LDA predicts that Ti3NbAl2C2 (P-3m1) (P-3m1 order with 0% unlike pairs) has an average DOS within approximately ±0.4 eV of the Fermi level of 0.360 states/eV per atom and a ΔE vs. P3m1 order of 12.03 meV/atom.
PBEsol gives CNNbZr (P4/mmm) (uniaxial strain ε = -1.5% along [001]) an atomic volume of 11.4 Å3/atom.
PBE predicts that yttrium niobate (P-4m2) (at a pressure of 8 GPa) has a cell parameter a of 3.553 Å, a c lattice constant of 5.325 Å, a mass density of 6.072 g/cm³, an average distance from each atom to its closest neighbor of 2.091 Å, a shortest O nearest-neighbour distance of 2.018 Å and a longest center-to-vertex distance in the O coordination polyhedron of 2.556 Å. Experiment gives YNbO4 (β-fergusonite, C2/c) at ambient pressure a density of 5.57 g/cm³ (calculated from cell).
PBE predicts that In4S5Se (C2) (at a pressure of 1 GPa) has a cell parameter a of 11.60 Å, a cell length b of 6.666 Å, a c lattice constant of 7.164 Å, a mass density of 5.026 g/cm³, an average distance from each atom to its closest neighbor of 2.582 Å and a shortest S nearest-neighbour distance of 2.561 Å.
PBEsol predicts that Nb2O8RuV (Immm) (+2% equibiaxial strain in (001)) (remark: doubtful) has an atomic volume of 11.2 Å3/atom.
rigid-ion Morse (force field) predicts that AlLiO6Zr2 (Pmm2) has a lowest zone-center optical phonon frequency (negative if imaginary) of -295.4 cm^-1.
rev-vdW-DF2 gives MoSSe (P-6m2) (+3% uniaxial strain along [11-20], other dimensions held) a reciprocal of the direction-averaged inverse hole effective mass of 0.782 mₑ, an energy difference ΔE with respect to the unstrained lattice of 9.425 meV/atom and a uniaxial stress σ (positive in tension) of 5.297 GPa.
HSE06@PBE predicts that Ge2O8SiSn (Pm) (+1% equibiaxial strain in (001)) has a theoretical bandgap of 3.45 eV.
PBEsol gives Cd3Ni3Se4 (Pm) a mean radius of the first coordination shell around the selenium site of 2.620 Å.
PET-OMAD-S (machine-learned potential) gives CaIn2Sn (P4/mmm) a C44 of 24.19 GPa, a Poisson's ratio (Voigt–Reuss–Hill average) of 0.288, a polycrystalline longitudinal elastic wave velocity v_l of 3.399 km/s, a shear sound speed (polycrystalline) of 1.853 km/s and a θ_D from elastic constants of 210.2 K.
PBE gives Ag4GaMn2Sn (R-3m) an atomic volume of 17.7 Å3/atom.
PET-OMat-S (machine-learned potential) predicts that Ag3InO2 (R-3m) (at a pressure of 7.5 GPa) has a lowest zone-center optical phonon frequency (negative if imaginary) of 42.29 cm^-1.
HSE06 gives a nanosheet of boron nitride (strained +0.75% along both in-plane axes) a theoretical E_g (direct) of 6.070 eV.
PBE gives CCo3Li (Pm-3m) an average DOS within approximately ±0.2 eV of the Fermi level of 1.003 states/eV per atom, a spin polarization P close to the Fermi level of -81.54 %, a highest spin magnetic moment among all atomic sites of 0.721 Bohr magnetons, a Hill shear modulus of 92.42 GPa, an E_VRH of 237.4 GPa and a C11 of 392.6 GPa.
rev-vdW-DF2 predicts that 2H-tungsten diselenide (at a pressure of 2 GPa) has a lowest zone-center optical phonon frequency (negative if imaginary) of 28.43 cm^-1.
MS2 predicts that a nanosheet of antimony sulfide (+4.8% uniaxial strain along the shortest lattice vector) has a theoretical bandgap of 0.47 eV.